Calculated properties

Q: What does HSE06+SOC give for electrons in Sn2Ta2O7 (space group Fd-3m)?
A: The maximum power factor divided by relaxation time at 300 K is 17 ×10¹⁰ W/(m K² s), the maximum power factor divided by relaxation time at 600 K is 26 ×10¹⁰ W/(m K² s) and the maximum power factor divided by relaxation time at 900 K is 31 ×10¹⁰ W/(m K² s).

Q: What does HSE06+SOC give for CB electrons in alpha-HgS?
A: The maximum power factor divided by relaxation time at 300 K is 6.3 ×10¹⁰ W/(m K² s), the maximum power factor divided by relaxation time at 600 K is 21 ×10¹⁰ W/(m K² s) and the maximum power factor divided by relaxation time at 900 K is 41 ×10¹⁰ W/(m K² s).